Simulation summary

GGA-PBE predicts that SnGe2Si [No. 8] (uniaxial [100] strain of +1.5%) has an E_strain of 1.890 meV atom⁻¹ and a σ (uniaxial, tension positive) of 1.591 GPa.
PET-OMat-S+D3(BJ) (machine-learned potential) predicts that GeSi2N4 [P21/m] (-1.6% uniaxial strain along [010]) has an E_strain of 4.041 meV atom⁻¹ and a σ (uniaxial, tension positive) of -7.338 GPa.
SevenNet-0+D3(BJ) (machine-learned potential) gives Ta2O5 [Pmmn] (+0.75% biaxial strain in the (100) plane) (remark: doubtful) an E_strain of 1.725 meV atom⁻¹ and an average in-plane stress (σ_xx + σ_yy)/2 (tensile > 0) of 2.493 GPa.
PET-OMat-S (machine-learned potential) gives Li6CS [No. 187] (biaxially strained by +3% in the (0001) plane, cell otherwise fixed) an E_strain of 7.615 meV atom⁻¹ and an average in-plane stress (σ_xx + σ_yy)/2 (tensile > 0) of 3.086 GPa.
r²SCAN predicts that GeSiO4 [No. 150] (+2% (0001) biaxial strain) has an E_strain of 2.168 meV atom⁻¹ and an average in-plane stress (σ_xx + σ_yy)/2 (tensile > 0) of 1.265 GPa.
GFN1-xTB (tight binding) predicts that Sn3Si [No. 115] (biaxially strained by -4.5% in the (100) plane, cell otherwise fixed) has an E_strain of 55.94 meV atom⁻¹ and an average in-plane stress (σ_xx + σ_yy)/2 (tensile > 0) of -7.055 GPa.
r²SCAN predicts that cubic perovskite ZrBaO3 (uniaxial [001] strain of +2.25%) has an E_strain of 5.961 meV atom⁻¹ and a σ (uniaxial, tension positive) of 5.755 GPa.
GGA-PBE predicts that CdTe (uniaxial [001] strain of +1%) has an E_strain of 0.241 meV atom⁻¹ and a σ (uniaxial, tension positive) of 0.214 GPa.
GGA-PBEsol predicts that α-AlLiO2 [No. 166] (-1.2% (0001) biaxial strain) has an E_strain of 4.006 meV atom⁻¹ and an average in-plane stress (σ_xx + σ_yy)/2 (tensile > 0) of -6.255 GPa.
MACE-MPA-0 (machine-learned potential) gives WV [No. 65] (biaxially strained by +2% in the (001) plane, cell otherwise fixed) an E_strain of 23.48 meV atom⁻¹ and an average in-plane stress (σ_xx + σ_yy)/2 (tensile > 0) of 11.94 GPa.
GGA-PBEsol predicts that full-Heusler AlFe2Nb (+0.75% (001) biaxial strain) has an E_strain of 1.759 meV atom⁻¹ and an average in-plane stress (σ_xx + σ_yy)/2 (tensile > 0) of 3.360 GPa.
GFN1-xTB (tight binding) predicts that GeSi5N8 [No. 6] (biaxially strained by +1% in the (010) plane, cell otherwise fixed) has an E_strain of 3.139 meV atom⁻¹ and an average in-plane stress (σ_xx + σ_yy)/2 (tensile > 0) of 4.258 GPa.
PET-OMat-S (machine-learned potential) gives Cu2NiSn [Pm] (+3% shear strain between [001] and [010]) an E_strain of 1.935 meV atom⁻¹ and a σ_shear of 1.443 GPa.
MACE-MPA-0 (machine-learned potential) predicts that CrTiN2 [No. 123] (-1.2% (110) biaxial strain) has an E_strain of 3.794 meV atom⁻¹ and an average in-plane stress (σ_xx + σ_yy)/2 (tensile > 0) of -6.083 GPa.
GGA-PBEsol gives Al2Cu [I4/mmm] (+2% uniaxial strain along [100], other dimensions held) (remark: doubtful) an E_strain of 2.809 meV atom⁻¹.
GGA-PBEsol gives CsCl-type RuSi [Pm-3m] (-4.5% uniaxial strain along [001]) an E_strain of 40.59 meV atom⁻¹ and a σ (uniaxial, tension positive) of -23.91 GPa.